{"compound": "bare Mo(110)", "system": "C atom (bonded to H, N and C, and to 2 Mo of the surface) of intact adsorbed pyridine, coverage 0.89 per nm²", "method": "r²SCAN+rVV10", "C–H bond length [Å]": 1.11, "C–N bond length [Å]": 1.41, "d_C-C [Å]": 1.45, "shortest adsorbate–surface C–Mo distance [Å]": 2.45, "longest C–Mo bond length to the surface [Å]": 2.54, "height above the topmost non-hydrogen atom of the adsorbate-free surface [Å]": 1.9}
{"compound": "hydroxyl-covered monoclinic HfO2(-111) with OH densities of 2.3 nm⁻² (terminal) and 2.3 nm⁻² (bridging)", "system": "C atom (bonded to H, 2 C and Ru, and to Hf of the surface) of intact adsorbed RuCp2, areal coverage of 0.76 per square nanometer", "method": "r²SCAN+rVV10", "C–H bond length [Å]": 1.08, "d_C-C [Å]": 1.44, "C–Ru bond length [Å]": 2.18, "bond length between adsorbate C and surface Hf [Å]": 2.86, "height above the topmost non-hydrogen atom of the adsorbate-free surface [Å]": 1.2}
{"compound": "(101) face of alpha-cristobalite SiO2 carrying 4.9 hydroxyls per square nanometre as single silanols", "system": "C atom (in C2H7AlN; bonded to 3 H and C) of the adsorbed product of the step O-AlEt2* + NH3 → O-AlEt(NH2)* + C2H6 (earlier: AlEt3 monomer binds at O-H and loses Et as C2H6), areal coverage of 0.61 per square nanometer", "method": "r²SCAN+rVV10", "remark": "the product may have lower forms", "C–H bond length [Å]": 1.09, "d_C-C [Å]": 1.54, "height above the topmost non-hydrogen atom of the adsorbate-free surface [Å]": 1.8}
{"compound": "Si(100)-(2×1), with one Cl on each dimer atom", "system": "C atom (in C3H6O; bonded to 3 H and C; one of 2 alike) of reacted acetone (inserted into a surface Si-Si bond), coverage 0.85 per nm²", "method": "r²SCAN+rVV10", "remark": "other products may be lower", "C–H bond length [Å]": 1.09, "d_C-C [Å]": 1.52, "height above the topmost non-hydrogen atom of the adsorbate-free surface [Å]": 0.7}
{"compound": "Ru(0001) slab with an ordered (2×2) overlayer of O adatoms in threefold hcp positions (¼ monolayer)", "system": "C atom (in C11H13Hf; bonded to H, 2 C and Hf; one of 10 alike) of reacted HfCp2Me2 (split into C11H13Hf (on O) and CH3 (on Ru)), areal coverage of 0.99 per square nanometer", "method": "r²SCAN+rVV10", "remark": "other products may be lower", "C–H bond length [Å]": 1.08, "d_min(C–C) [Å]": 1.41, "C-C bond length (max) [Å]": 1.42, "C–Hf bond length [Å]": 2.53, "height above the topmost non-hydrogen atom of the adsorbate-free surface [Å]": 3.3}
{"compound": "uncovered (111) face of iridium", "system": "C atom (in C9H15Pt; bonded to H, 2 C and Pt, and to Ir of the surface; one of 2 alike) of the adsorbed product of the step Pt(MeCp)Me3 → C9H15Pt* + H* (Pt(MeCp)Me3 dissociates at a C-H bond of the ring's methyl), areal coverage of 0.98 per square nanometer", "method": "r²SCAN+rVV10", "remark": "the product may have lower forms", "C–H bond length [Å]": 1.08, "d_min(C–C) [Å]": 1.46, "C-C bond length (max) [Å]": 1.47, "C–Pt bond length [Å]": 2.50, "bond length between adsorbate C and surface Ir [Å]": 2.29, "height above the topmost non-hydrogen atom of the adsorbate-free surface [Å]": 2.3}
{"compound": "β-Si3N4 (0001) facet functionalized with NH2 at 6.0/nm² and NH at 6.0/nm²", "system": "C atom (in C2H7AlN; bonded to 2 H, C and Al) of the adsorbed product of the step N-AlEt2* + NH3 → N-AlEt(NH2)* + C2H6 (earlier: AlEt3 monomer binds at N-H and loses Et as C2H6), areal coverage of 0.67 per square nanometer", "method": "r²SCAN+rVV10", "remark": "the product may have lower forms", "C–H bond length [Å]": 1.10, "d_C-C [Å]": 1.53, "C–Al bond length [Å]": 2.01, "height above the topmost non-hydrogen atom of the adsorbate-free surface [Å]": 1.9}
{"compound": "bare RuAl (110) substrate", "system": "C atom (bonded to H and 2 C; one of 4 alike) of intact adsorbed MgCp2, areal coverage of 1.00 per square nanometer", "method": "r²SCAN+rVV10", "remark": "partly dissociated, with a bond stretched by over 18%; at best metastable, as a reacted form is lower", "C–H bond length [Å]": 1.08, "d_min(C–C) [Å]": 1.39, "C-C bond length (max) [Å]": 1.46, "height above the topmost non-hydrogen atom of the adsorbate-free surface [Å]": 2.8}
{"compound": "clean C54-TiSi2(001) slab", "system": "C atom (bonded to H and 2 C, and to Ti of the surface; one of 3 alike) of intact adsorbed Pt(MeCp)Me3, areal coverage of 0.64 per square nanometer", "method": "r²SCAN+rVV10", "remark": "the thin slab distorts; the surface is metastable, as it has a lower form; partly dissociated, with a bond stretched by over 18%; at best metastable, as a reacted form is lower", "C–H bond length [Å]": 1.08, "d_min(C–C) [Å]": 1.39, "C-C bond length (max) [Å]": 1.43, "bond length between adsorbate C and surface Ti [Å]": 2.45, "height above the topmost non-hydrogen atom of the adsorbate-free surface [Å]": 2.4}
{"compound": "bare, unpassivated (0001) surface of the α polymorph of Al2O3", "system": "C atom (in C3H9Si; bonded to 3 H and Si; one of 3 alike) of the adsorbed product of the step SiMe3(NMe2) → SiMe3* + NMe2*, areal coverage of 0.73 per square nanometer", "method": "r²SCAN+rVV10", "remark": "the product may have lower forms", "C–H bond length [Å]": 1.09, "C–Si bond length [Å]": 1.86, "height above the topmost non-hydrogen atom of the adsorbate-free surface [Å]": 2.5}
{"compound": "clean NiSi(010) slab (Miller indices referred to the Pnma cell with b shortest)", "system": "C atom (in C3H5O; bonded to 3 H and C) of reacted EtCOOH (split into C3H5O (on Ni and Si) and OH (on Si)), areal coverage of 0.89 per square nanometer", "method": "r²SCAN+rVV10", "remark": "the thin slab distorts; the surface is metastable, as it has a lower form; other products may be lower", "C–H bond length [Å]": 1.09, "d_C-C [Å]": 1.53, "height above the topmost non-hydrogen atom of the adsorbate-free surface [Å]": 3.8}